[r2SCAN+rVV10] Ti(NMe2)4 adsorbed on chlorinated rutile TiO2(110), with 2.6 terminal Cl and 2.6 bridging Cl per nm², coverage 0.87 per nm², intact (remark: the gap nearly closes, so it's sensitive to the cell and method): closest bonding distance of adsorbate H to surface Ti = 2.54 Å, largest Δr(Ti–N) upon adsorption = 0.066 Å